DFT results

Rh2WO6 [P42/mnm], (100) surface by r2SCAN -> work function 6.0 eV